SevenNet-l3i5 (machine-learned potential) predicts that ScNi₄Cu (F4̄3m, no. 216) has an E_form of -0.36 eV/atom.
SOGGA11 predicts that ThBi (R-3m) has an E_form of -0.26 eV/atom.
PET-OMat-S (machine-learned potential) predicts that Nb₄Co₃Ni₃Ti₂ (Pm, no. 6) has an E_form of -0.25 eV/atom.
mBEEF predicts that NbIrCo₂ (Amm2, no. 38) (remark: doubtful: it includes the strain energy of another functional's geometry) has an E_form of -0.29 eV/atom.
PET-MAD-S 1.6+D3(BJ) (machine-learned potential) gives AsFCl₂ (Cm, no. 8) (remark: doubtful: it relaxed to a cell whose proportions differ from the given one's by over 8%) an E_form of -1.32 eV/atom.
PBEsol+D3(BJ) predicts that Cs₂AgPbBr₅Cl (I4mm, no. 107) (remark: doubtful: it includes the strain energy of another functional's geometry) has an E_form of -1.36 eV/atom.
PET-OMat-S (machine-learned potential) gives Ta₃Mo₄ (R3m, no. 160) an E_form of -0.13 eV/atom.
LDA gives ScAl3S4F4 (P3m1) (remark: doubtful: it relaxed to a cell whose proportions differ from the given one's by over 8%) an E_form of -2.29 eV/atom.
WC gives WAs2 (Cmc21) (remark: doubtful: it includes the strain energy of another functional's geometry) an E_form of -0.05 eV/atom.
r²SCAN gives HfWMn₄ (F4̄3m, no. 216) an E_form of 0.18 eV/atom.
GGA-PBEsol predicts that Ce₂PdGe (P2₁/m, no. 11) has an E_form of -0.63 eV/atom.
HSE predicts that Sc₂O₂Se (Immm, no. 71) (remark: doubtful: it includes the strain energy of another functional's geometry) has an E_form of -3.18 eV/atom.
r²SCAN gives SnMo₂Se₄Te₂ (Cm, no. 8) (remark: doubtful: it includes the strain energy of another functional's geometry) an E_form of -0.32 eV/atom.
TM predicts that Sc₄RuCu₂Zn (R3̄m, no. 166) (remark: doubtful: it includes the strain energy of another functional's geometry) has an E_form of -0.34 eV/atom.
r²SCAN predicts that Ti₄Co₂AgIn₄ (P2/m, no. 10) has an E_form of -0.26 eV/atom.
HSE gives NaGe6 (Cmcm) an E_form of 0.04 eV/atom.
rev-vdW-DF2 gives TaW₆Ru (P4/mmm, no. 123) (remark: doubtful: it includes the strain energy of another functional's geometry) an E_form of 0.04 eV/atom.
r2SCAN+D3(BJ) predicts that C₁₈H₁₀Cl₂O₂S₂ (P1̄, no. 2) has an E_form of -0.16 eV/atom.
GGA-PBEsol predicts that TaRh (Pmma, no. 51) has an E_form of -0.48 eV/atom.
r²SCAN gives TiRuNi₃Al₃ (Amm2, no. 38) an E_form of -0.68 eV/atom.
GGA-PBEsol gives Ag₂InAlS₂TeSe (P1, no. 1) an E_form of -0.46 eV/atom.
GGA-PBEsol gives Zr₂CoPtCu₂Ga₂ (P4̄m2, no. 115) an E_form of -0.50 eV/atom.
PET-OMat-S (machine-learned potential) predicts that MnAuPd (I4mm, no. 107) (remark: not the ground state) has an E_form of -0.21 eV/atom.
PET-MAD-S 1.6 (machine-learned potential) predicts that In4HgTe3 (P2/c) has an E_form of -0.30 eV/atom.
r²SCAN predicts that Mg₅Cd (Amm2, no. 38) has an E_form of -0.04 eV/atom.
r²SCAN gives Au₂CuPbS₄ (I4̄2m, no. 121) (remark: doubtful: it includes the strain energy of another functional's geometry) an E_form of -0.10 eV/atom.
HSE predicts that lanthanum tribromide (P6₃/mmc, no. 194) has an E_form of -2.09 eV/atom. Experiment gives LaBr3 (P63/m) a formation enthalpy of -907.2 kJ/mol.
GGA-PBEsol gives HfZr₆In (Cmmm, no. 65) (ordered Cmmm structure) (remark: doubtful: it relaxed to a cell whose proportions differ from the given one's by over 8%) an E_form of -0.11 eV/atom.
GGA-PBEsol gives K₅Co₂S₄Br (I4mm, no. 107) an E_form of -0.92 eV/atom.
LAK predicts that TiPtAl (P63/mmc) has an E_form of -0.97 eV/atom.
LDA predicts that CmS₂ (P2₁/m, no. 11) (remark: doubtful: it includes the strain energy of another functional's geometry) has an E_form of -1.79 eV/atom.
WC predicts that NiAg3 (P4/nmm) (remark: doubtful: it includes the strain energy of another functional's geometry) has an E_form of 0.08 eV/atom.